DFT results

crystal  symmetry  system  method  volume [Å³/atom]
BeCaO2  I-42d  +0.5% biaxial strain in the (001) plane  r²SCAN  10.2